First-principles data

| formula | case | theory | remark | mean Ge ECoN | mean Ge bond distance [Å] | average net Bader charge per Ge atom [e] | mean change in the vectors of bonds distant from the dopant sites [Å] |
|---|---|---|---|---|---|---|---|
| polar o-phase (Pca21) ZrO2 (111) film with 6 layers of metal ions and vacuum on both sides | polar axis c, with 1 × (OH⁻ added on the positive face and H⁺ added on the negative face), doped with 1 Ge for Zr per 46 Å² cell, dopants in the middle layers | r²SCAN+rVV10 | not checked against measurements | 5.4 | 1.918 | 2.48 | 0.02 |